DFT results

Task: estimate the r2SCAN+rVV10 with HSE06 band edges result for a Ta3AlC2(0001)/KLaO2(10-14) stack (remark: this method failed a lab check: a barrier's change between two metals on one substrate).
Answer: electron barrier 1.27 eV and hole barrier 3.86 eV

Task: estimate the r2SCAN+rVV10 with HSE06 band edges result for a CuAl2(110)/Pb2OClF(010) stack (remark: this method failed a lab check: a barrier's change between two metals on one substrate).
Answer: electron barrier 0.54 eV and hole barrier 2.80 eV

Q: What does r2SCAN+rVV10 with HSE06 band edges give for Fm-3m VH2(111) on Cmcm AgCuS(001) (remark: this method failed a lab check: a barrier's change between two metals on one substrate)?
A: The electron barrier is 0.77 eV and the hole barrier is 0.36 eV.

Task: estimate the r2SCAN+rVV10 with HSE06 band edges result for monolayer SnS2 on IrO2(110) (remark: this method failed a lab check: a barrier's change between two contacts, against spectra).
Answer: electron barrier 0.927 eV and hole barrier 1.536 eV

Q: What does r2SCAN+rVV10 with HSE06 band edges give for a Nb6C5(11-1)/InP(110) stack (remark: this method failed a lab check: a barrier's change between two metals on one substrate)?
A: The electron barrier is 0.56 eV and the hole barrier is 0.82 eV.

Q: What does r2SCAN with HSE06 band edges give for Pt3In/ZnO(0001) (remark: this method failed its lab check)?
A: The electron barrier is 0.78 eV and the hole barrier is 1.72 eV.

Task: estimate the r2SCAN+rVV10 with HSE06 band edges result for P63/mmc Cr2AlC(0001) on P63/mmc BN(0001) (remark: this method failed a lab check: a barrier's change between two metals on one substrate).
Answer: electron barrier 2.24 eV and hole barrier 3.27 eV

Q: What does r2SCAN with HSE06 band edges give for TaNi2 on Ga2AsSb(001) (remark: this method failed its lab check)?
A: The electron barrier is 0.23 eV and the hole barrier is 0.18 eV.